First-principles data

## hydroxylated m-ZrO2(-111) slab with 4.5 bridge-bonded OH per nm² of surface, surface O atom (bonded to H and Zr; accepting an H bond from O; 0.4 Å above the adsorbate-free surface's top heavy atom) beside intact adsorbed EtCOOH, coverage 0.75 × 10¹⁴ cm⁻²
PBEsol ΔSCF on r²SCAN+rVV10 geometries results
remark: its lab check passed, but had no case like this; at best metastable, as a reacted form is lower; a bond of the surface opens
BE(O 1s) relative to E_vac of the surface prior to adsorption (single-line experimental calibration): 536.47 eV
O 1s BE shift from the substrate signal: 1.64 eV

## hydroxylated monoclinic HfO2 (-111) facet with 2.3 terminal OH and 2.3 μ-OH groups per nm², surface O atom (bonded to 2 Hf, and to Sn of the adsorbate; 0.6 Å below the adsorbate-free surface's top heavy atom) beside the adsorbed product of the step O-H* + O-Sn(NMe2)3* → (O)2Sn(NMe2)2* + HNMe2 (earlier: Sn(NMe2)4 binds at O-H and loses NMe2 as HNMe2), coverage 0.76 × 10¹⁴ cm⁻²
PBEsol ΔSCF on r²SCAN+rVV10 geometries results
remark: its lab check passed, but had no case like this; the product may have lower forms
BE(O 1s) relative to E_vac of the surface prior to adsorption (single-line experimental calibration): 535.66 eV
O 1s BE shift from the substrate signal: 0.32 eV

## α-cristobalite SiO2(101) with 4.9 single silanols per nm², surface O atom (bonded to Si, and to W of the adsorbate; 0.1 Å below the adsorbate-free surface's top heavy atom; one of 2 alike) beside the adsorbed product of the step O-H* + O-WF5* → (O)2WF4* + HF (earlier: WF6 binds at O-H and loses F as HF), coverage 0.61 per nm²
r²SCAN ΔSCF on r²SCAN+rVV10 geometries results
remark: its lab check passed, but had no case like this; the product may have lower forms
BE(O 1s) relative to E_vac of the surface prior to adsorption (single-line experimental calibration): 538.29 eV
O 1s BE shift from the substrate signal: 0.32 eV
initial-state part of BE(O 1s) − BE(substrate O 1s): 1.15 eV
core-hole screening contribution to the O 1s BE shift relative to the substrate signal: -0.83 eV

## hydroxylated (1-102) surface of α-Al2O3 with OH coverages of 4.1 nm⁻² (terminal) and 4.1 nm⁻² (bridging), O atom (bonded to H and C, and to Al of the surface; accepting an H bond from O, donating an H bond to O) of intact adsorbed MeOH, coverage 0.82 × 10¹⁴ cm⁻²
r²SCAN ΔSCF on r²SCAN+rVV10 geometries results
BE(O 1s) relative to E_vac of the surface prior to adsorption (single-line experimental calibration): 538.53 eV
O 1s BE shift from the substrate signal: 2.71 eV
initial-state part of BE(O 1s) − BE(substrate O 1s): 1.95 eV
core-hole screening contribution to the O 1s BE shift relative to the substrate signal: 0.76 eV